Simulation summary

AlSb:Mg (F-43m, [Mg] = 1.1×10²¹ cm⁻³, 6.25% of the Al sublattice) (neutral dopant in a periodic supercell, lattice parameters fixed at undoped r2SCAN+rVV10 values, -43m site symmetry) was studied in r2SCAN (remark: not checked against measurements), where its mean nearest-neighbor distance of Mg equals 2.749 Å, its displacement of Mg from the lattice site equals 0.00 Å and its mean nearest-neighbor distance of the replaced atom in the undoped host equals 2.667 Å.